Computed values

Task: estimate the HISS result for orthorhombic O$_{4}$Pb$_{3}$ (Pbam, no. 55).
Answer: calculated widest band gap in the vicinity of the Fermi level 2.443 eV and calculated gap between the highest occupied and lowest unoccupied levels 2.443 eV
Experimentally, O4Pb3 (red lead, P42/mbc) has a band gap of 2.14 eV.

Q: What does r2SCAN+rVV10 give for orthorhombic Al$_{5}$BaPd$_{2}$ (0 1 0) (Immm, no. 71) (11.0 Å slab)?
A: The electron work function is 3.57 eV.

Task: estimate the HSE06+D3(BJ) result for a substitutional P impurity at the S site (site 1 of 7) in triclinic Mo$_{2}$S$_{7}$SeV$_{2}$ (P1, no. 1) (substitution level 1/14).
Answer: substitution energy 1.82 eV

Q: What does HSE06 give for a neutral Rh vacancy in tetragonal BaCaGe$_{2}$Rh$_{2}$ (P4mm, no. 99) (24-atom supercell, referenced to the pure elements) (remark: doubtful: it includes the strain energy of another functional's geometry)?
A: The E$_{form}$ is 2.53 eV.

Task: estimate the PBEsol result for a neutral Mg vacancy (next to 10 Mg and 2 Zn) in hexagonal Mg$_{14}$SiZn (P-6m2, no. 187) (32-atom supercell, referenced to the pure elements) (remark: doubtful).
Answer: E$_{form}$ 0.74 eV

Q: What does r2SCAN give for hexagonal Cu$_{4}$Hf$_{3}$Si$_{2}$ (10-10) (P-62m, no. 189) (21.6 Å slab)?
A: The average nearest-neighbor distance is 2.475 Å, the slab thickness d between the centres of the outermost atoms is 20.37 Å and the minimum distance between any two atoms is 2.370 Å.

Task: estimate the PBEsol result for a substitutional Bi impurity at the Sb site in tetragonal Al$_{5}$AsSb$_{4}$ (I-4, no. 82) (substitution level 1/16).
Answer: substitution energy 0.50 eV

Q: What does HSE06 give for a neutral Ti vacancy (7-fold site) in monoclinic CuSi$_{4}$Ti$_{4}$ (C2/m, no. 12) (27-atom supercell, referenced to the pure elements) (remark: doubtful: it includes the strain energy of another functional's geometry)?
A: The E$_{form}$ is 3.86 eV.